Calculated properties

According to DFT (r2SCAN), Pb$_2$K$_2$O$_3$ in I2$_1$3 has a NLO coefficient d$_{powder}$ of 0.78 pm/V, a d$_{max}$ for E(2ω) ∥ E(ω) of 1.06 pm/V, a refraction index of 2.163 and a Miller coefficient of 0.016 pm/V.

At the DFT (r2SCAN) level, Ag$_3$GeF$_7$ in Cm shows a NLO coefficient d$_{powder}$ of 6.26 pm/V, a d$_{max}$ for E(2ω) ∥ E(ω) of 15.0 pm/V and a Miller coefficient of 0.908 pm/V.

At the DFT (r2SCAN) level, ZnCaO$_2$ in Pna2$_1$ shows a NLO coefficient d$_{powder}$ of 1.89 pm/V, a d$_{max}$ for E(2ω) ∥ E(ω) of 3.99 pm/V and a Miller coefficient of 0.115 pm/V.

At the DFT (r2SCAN) level, KH2PO3S in Cm shows a NLO coefficient d$_{powder}$ of 1.48 pm/V, a d$_{max}$ for E(2ω) ∥ E(ω) of 2.74 pm/V and a Miller coefficient of 0.346 pm/V.

According to DFT (r2SCAN), Zn$_3$CaO$_4$ in Cm has a NLO coefficient d$_{powder}$ of 4.23 pm/V, a d$_{max}$ for E(2ω) ∥ E(ω) of 8.25 pm/V and a Miller coefficient of 0.155 pm/V.

At the DFT (r2SCAN) level, AlBaGeH in P3m1 shows a NLO coefficient d$_{powder}$ of 144 pm/V, a d$_{max}$ for E(2ω) ∥ E(ω) of 277 pm/V and a Miller coefficient of 0.099 pm/V.

According to DFT (r2SCAN), tetragonal dizinc titanate has a NLO coefficient d$_{powder}$ of 0.00 pm/V and a d$_{max}$ for E(2ω) ∥ E(ω) of 0.00 pm/V.

At the DFT (r2SCAN) level, dilithium peroxide in P$\bar{6}$2m shows a NLO coefficient d$_{powder}$ of 0.27 pm/V, a d$_{max}$ for E(2ω) ∥ E(ω) of 0.39 pm/V and a Miller coefficient of 0.051 pm/V.